DFT results

formula, space group, theory, remark, energy relative to the P-6 ordering [meV atom⁻¹]
hexagonal Zr6IrBiSb, P-62c, OFR2, doubtful: it includes the strain energy of another functional's geometry, 3.396